Simulation summary

tetragonal Nb2MoSi2 (P4/mbm, tetragonal) by DFT-PBEsol -> calculated band gap 0.0 eV
trigonal Bi2Sn2Te5 (P-3m1, trigonal) by DFT-HSE06 -> calculated smallest direct gap 0.726 eV
Ag2CdSnSSe3 (Cm) by r2SCAN50 -> volume 27 Å³/atom
NaSrP (F-43m) by r2SCANh -> calculated smallest direct gap 2.662 eV
cubic Ba4PoTe3 (Pm-3m, cubic) by optPBE-vdW -> hole mass (harmonic mean over directions) 0.381 m_e, shear modulus (Hill average) 16.69 GPa, Young's modulus (Hill average) 41.97 GPa, highest zone-centre vibration of the computed cell 95.92 cm⁻¹, energy of mixing from BaPo and BaTe in the Fm-3m structure 2.663 meV/atom, Poisson's ratio (Hill average) 0.257
InGaSSe (P3m1), +0.75% biaxial strain in the (0001) plane by CAM-B3LYP -> calculated band gap 3.7 eV
PdPtSb (F-43m) by PET-MAD-S 1.6 (machine-learned potential) -> elastic constant C11 146.8 GPa, elastic constant C12 152.5 GPa, elastic constant C44 -4.49 GPa
monoclinic Ga3In3Sb2P4 (Cm, monoclinic) by DFT (LDA) (remark: doubtful: it includes the strain energy of another functional's geometry) -> formation energy -0.2 eV/atom